Task: estimate the r2SCAN result for WIrAl (F-43m).
Answer: shear modulus 97 GPa and E 255 GPa

Task: estimate the r2SCAN result for La₁₀Os₇Ir₃Si₁₀ (Pmm2, No. 25).
Answer: shear modulus 48 GPa and E 120 GPa

Task: estimate the r2SCAN result for Mn₂GaO₆ (Pnma, No. 62).
Answer: shear modulus 64 GPa and E 162 GPa

Task: estimate the r2SCAN result for TlCo₃O₆ (Cmcm, No. 63).
Answer: shear modulus 54 GPa and E 138 GPa

Q: What does r2SCAN give for Re₇NiSi₈ (R3, No. 146)?
A: The shear modulus is 113 GPa and the E is 294 GPa.

Task: estimate the r2SCAN result for KGd(CO₃)₂ (C2/c, No. 15).
Answer: shear modulus 18 GPa and E 47 GPa

Q: What does r2SCAN give for Mg₂ZnF₆ (P4₂/mnm, No. 136)?
A: The shear modulus is 48 GPa and the E is 126 GPa.

Task: estimate the r2SCAN+rVV10 result for CsAsO₃ (Pbcm, No. 57).
Answer: shear modulus 17 GPa and E 44 GPa